When an ordered monolayer of the thiol C18H38S (R-SH → RS* + ½ H2, R = octadecyl) on Ta-terminated (0001) face of θ-TaN (2-molecule cell, 5.38 molecules/nm²) is calculated with optB88-vdW on rev-vdW-DF2 geometries (remark: not checked against measurements; noisy by about 0.05 eV), the work function Φ of the uncoated substrate is 5.26 eV.

We ran optB88-vdW on rev-vdW-DF2 geometries on an ordered monolayer of the alkyne C10H18 (R-C≡CH → RCC* + ½ H2, R = octyl) on bare Pt(111) substrate (1-molecule cell, 3.75 molecules/nm²) (remark: not checked against measurements; noisy by about 0.05 eV) and found that its work function Φ of the uncoated substrate is 6.00 eV.

We ran optB88-vdW on rev-vdW-DF2 geometries on an ordered monolayer of the phosphonic acid C4H11O3P (R-PO(OH)2 → RPO3H* + ½ H2, R = butyl) on bare Cu(110) substrate (2-molecule cell, 4.46 molecules/nm²) (remark: not checked against measurements; noisy by about 0.05 eV) and found that its work function Φ of the uncoated substrate is 4.74 eV.

When an ordered monolayer of the carboxylic acid C8H8O2 (R-COOH → RCOO* + ½ H2, R = benzyl) on bare Ir(111) substrate (2-molecule cell, 4.49 molecules/nm²) is calculated with rev-vdW-DF2 (remark: not checked against measurements), the work function Φ of the uncoated substrate is 5.79 eV.